Simulation summary

crystal; space group; case; functional; result
monoclinic InGa2Al2Sb5; Cm, monoclinic; +2.4% (010) biaxial strain; PBE; "strain energy Es 10.13 meV/atom; direction-averaged in-plane stress σip (positive for tension) 2.128 GPa"
Ga3PAs2; Imm2; -; r2SCAN+rVV10; V/N 21.7 Å^3/atom
tetragonal Sr2MgWO6; -; -; r2SCAN; lowest ω_opt(Γ) (< 0 if imaginary) 25.80 cm-1
cubic BaSrZr2O6; Fm-3m, cubic; -; SevenNet-0 (machine-learned potential); V/N 15.1 Å^3/atom
monoclinic W2MoReTe8; Pm, monoclinic; +1.6% strain along [100], no Poisson relaxation; PBE+D3(BJ); "density of states within about 0.4 eV of the Fermi energy 0.373 states/eV per atom; strain energy Es 3.072 meV/atom; uniaxial stress (+ tensile, − compressive) 2.561 GPa"
CaLa2HfZn4; R-3m; +2% uniaxial strain along [0001]; MACE-MPA-0 (machine-learned potential); "strain energy Es 2.145 meV/atom; uniaxial stress (+ tensile, − compressive) 1.406 GPa"
tetragonal Rb5Cd2As3; I4/mmm, tetragonal; -; PET-OMat-S (machine-learned potential); "GH 10.38 GPa; isotropic Young's modulus in the Voigt–Reuss–Hill (VRH) scheme 26.21 GPa; C11 27.57 GPa; C12 16.90 GPa; C13 10.35 GPa; C33 34.94 GPa"
hexagonal Ag3Cu3Ga2; P-6m2, hexagonal; -; MACE-MPA-0 (machine-learned potential); lowest ω_opt(Γ) (< 0 if imaginary) 42.30 cm-1
HfZrN2; P3m1; -; PET-OMat-S (machine-learned potential); formation energy per atom -1.82 eV per atom
trigonal MgS; P3m1, trigonal; biaxially strained by +2% in the (0001) plane, cell otherwise fixed; PBEsol+D3(BJ); "strain energy Es 7.463 meV/atom; direction-averaged in-plane stress σip (positive for tension) 2.539 GPa"
monoclinic Cd2Si2P3I3; Cm, monoclinic; 1 GPa; rev-vdW-DF2; density of states within about 0.2 eV of the Fermi energy 0.230 states/eV per atom
orthorhombic Ga3AlSb4; Pmm2, orthorhombic; +1.5% [010] uniaxial strain; PBEsol; V/N 29.0 Å^3/atom